{"compound": "NaHgNpCl6 (sodium mercury neptunium chloride)", "space_group": "P312", "method": "r2SCAN+rVV10", "theoretical band gap [eV]": 0.28}
{"compound": "intermetallic Ba4SrPt", "space_group": "Cmcm", "method": "r2SCAN", "magnetisation [T]": 0.008, "spin polarisation at Fermi level [%]": 2}